Simulation summary

Task: estimate the HSE result for CsFH2Sr (P4/mmm).
Answer: computed smallest direct band-gap energy Eg,dir 3.76 eV and computed band gap with SOC 3.76 eV

Task: estimate the HSE result for LiMg(NH3)2(BH4)3 (P63/m).
Answer: computed smallest direct band-gap energy Eg,dir 7.89 eV and computed band gap with SOC 7.89 eV